First-principles data

Sr5Pb3F (Fmmm), neutral Sr vacancy defect (4-fold site), 36-atom cell / HSE / DOS within ~0.4 eV of E_F 0.477 states/eV per atom
YGaAl2 (P4/mmm) / GGA-PBEsol / DOS within ~0.4 eV of E_F 0.343 states/eV per atom